Calculated properties

Crystal  Symmetry  Case  Theory  Result  observed
PtV2Se6  #12  AFM stacking of FM (010) layers  r2SCAN+D3(BJ)  theoretical density 6.922 g/cc; mean nearest-neighbour distance 2.488 Å  -
Ti3TaZn2C2  #156  -  r2SCAN  theoretical density 7.192 g/cc; mean nearest-neighbour distance 2.296 Å; lattice constant a 3.066 Å; c lattice constant 13.60 Å; mean distance d_avg of the 12 nearest atoms from the Zn site 2.958 Å  -
CuGaTi2Se6  #146  -  PBEsol  theoretical density 5.828 g/cc; mean nearest-neighbour distance 2.497 Å; lattice constant a 6.367 Å; c lattice constant 17.11 Å; mean radius of the first coordination shell around the selenium site 2.548 Å  -
Zr2N2Te  P-3m1  -  r2SCAN  theoretical density 6.683 g/cc; mean nearest-neighbour distance 2.355 Å; lattice constant a 3.698 Å; c lattice constant 7.092 Å; shortest distance between zirconium and a neighbouring atom 2.165 Å  -
ScZr2Ag3Al3  #38  -  r2SCAN  theoretical density 6.232 g/cc; mean nearest-neighbour distance 2.714 Å; lattice constant a 4.172 Å; cell length b 11.75 Å; c lattice constant 6.868 Å; mean distance d_avg of the 9 nearest atoms from the Ag site 2.797 Å  -
Ga (gallium)  #166  -  r2SCAN  theoretical density 6.494 g/cc; mean nearest-neighbour distance 2.923 Å; lattice constant a 2.939 Å; c lattice constant 21.46 Å; mean distance d_avg of the 12 nearest atoms from the Ga site 2.932 Å  Ga (face-centred orthorhombic, Cmce): density 5.91 g/cm³ (293 K)
Ba2AuO2F  #166  -  HSE06  theoretical density 6.362 g/cc; mean nearest-neighbour distance 2.343 Å; lattice constant a 4.234 Å; c lattice constant 26.36 Å; mean distance d_avg of the 2 nearest atoms from the Au site 1.999 Å  -
CTe2 (carbon ditelluride)  #60  -  HSE06+D3  theoretical density 3.825 g/cc; mean nearest-neighbour distance 1.896 Å; lattice constant a 6.621 Å; cell length b 8.590 Å; c lattice constant 8.157 Å; mean radius of the first coordination shell around the tellurium site 1.896 Å  -
Pb3SrTa2S9  #164  -  HSE06  theoretical density 5.494 g/cc; mean nearest-neighbour distance 2.542 Å; lattice constant a 6.870 Å; c lattice constant 10.05 Å; mean radius of the first coordination shell around the sulfur site 2.478 Å  -
TlSbF6 (thallium hexafluoroantimonate)  #166  C2/m before relaxation  HSE06  theoretical density 5.053 g/cc; mean nearest-neighbour distance 2.039 Å; lattice constant a 7.892 Å; c lattice constant 8.044 Å; shortest distance between thallium and a neighbouring atom 3.031 Å  -
Y2Ag4In3  #164  -  r2SCAN  theoretical density 8.142 g/cc; mean nearest-neighbour distance 2.952 Å; lattice constant a 4.929 Å; c lattice constant 9.245 Å; mean radius of the first coordination shell around the silver site 3.146 Å  -
Ba2PtFeZn6  Fm-3m  -  r2SCAN  theoretical density 6.848 g/cc; mean nearest-neighbour distance 2.549 Å; lattice constant a 9.620 Å; mean distance d_avg of the 6 nearest atoms from the Fe site 2.313 Å  -